DFT results

rev-vdW-DF2 run on RhCl(CO)2* + Al* → Rh(CO)2* + AlCl* on Rh(211) predosed to 5.6 Al per nm², lateral cell area: 1.07 nm² (remark: this method missed its lab check on clean surfaces' barriers; a ligand is bound by another atom than usual; an adsorbed state may be short-lived; it may split as it lands) finished: activation barrier from the separately adsorbed reactants = 0.18 eV